Computed values

Calculations on MoSb2Te in #2 with r2SCAN yield a formation enthalpy of -0.14 eV/atom.
With r2SCAN, we obtain for L21 Fe2GaTi a formation enthalpy of -0.19 eV/atom.
With r2SCAN, we obtain for IrCu in C2/m a formation enthalpy of 0.03 eV/atom.
Calculations on La2Pb3Sr3 in #193 with r2SCAN yield a formation enthalpy of -0.73 eV/atom.
When O2Ru (P42/mnm) is measured, the formation enthalpy is -72.8 kcal/mol (298 K). Calculations on O2Ru in #87 with r2SCAN yield a formation enthalpy of -1.05 eV/atom.
With r2SCAN, we obtain for Gd15O24Pb in #148 a formation enthalpy of -3.55 eV/atom.
Calculations on Co2Mn2NiRhSn2 in #160 with r2SCAN yield a formation enthalpy of -0.30 eV/atom.
With r2SCAN+rVV10, we obtain for BaBiO6TeTl in #129 a formation enthalpy of -1.70 eV/atom.